| crystal | system | functional | remark | BE (positive if bound) vs. 2 separate interstitial H 5.0 Å into a-SiO$_{2}$, E$_{F}$ set at the a-InGaZnO$_{4}$ VBM [eV] |
|---|---|---|---|---|
| model 2 of an O vacancy with added 2 H near the a-SiO$_{2}$/a-InGaZnO$_{4}$ interface | a-SiO$_{2}$ side of interface 1, d = 0.4 Å | r²SCAN | one site in one model; includes a wider rearrangement of the stack; the passivant doesn't stay bonded at the defect; an unsure charge correction; its depth differs with its charge; not checked against measurements | 1.39 |